Simulation summary

zinc-blende AlP [F-43m] by HSE => theoretical band gap 2.28 eV; vs observed: band gap 2.49 eV (zincblende, 0 K, indirect)
chalcopyrite MgSnAs2 [I-42d] by HSE06+D3 => theoretical least direct gap 1.47 eV, theoretical band gap with spin-orbit coupling 1.39 eV, density 4.60 g/cm³, energy above competing phases 19 meV/atom